Computed values

Crystal	Case	Functional	Remark	C 1s binding energy shift relative to C bonded to 2 H and O in gas-phase HCHO [eV]
(0001) surface of α-quartz (SiO2) with 9.7 geminal silanol groups per nm²	C atom (in CH2O; bonded to 2 H and O, and to O of the surface) of reacted HCHO (turned into CH3O2 (with OH from the slab, on Si)), coverage 0.70 per nm²	PBEsol ΔSCF on r2SCAN+rVV10 geometries	not checked against measurements; other products may be lower	-0.86